DFT results

oxygen on the Pt(111)-supported Rh monolayer following 3 L O<sub>2</sub> exposure at 600 K by r2SCAN (VASP) -> adsorption energy of the last-adsorbed oxygen atoms -2.71 eV, mean adsorption energy of oxygen -2.68 eV